| Formula | Space group | Functional | Vibrational contribution to the free energy at 50 K [meV per atom] | Vibrational contribution to the free energy at 100 K [meV per atom] | Vibrational contribution to the free energy at 200 K [meV per atom] | Vibrational contribution to the free energy at 298 K [meV per atom] | Vibrational contribution to the free energy at 600 K [meV per atom] | Vibrational contribution to the free energy at 1000 K [meV per atom] |
|---|---|---|---|---|---|---|---|---|
| SrGaIrO5 | C2/c | r2SCAN | 66 | 64 | 55 | 37 | -51 | -224 |
| CuGaSeS | Cc | r2SCAN | 34 | 30 | 11 | -17 | -148 | -381 |
| SrCoN3 | C2/m | r2SCAN | 76 | 73 | 60 | 39 | -60 | -244 |
| MgNi2O3 | Immm | r²SCAN+U | 65 | 65 | 58 | 45 | -33 | -193 |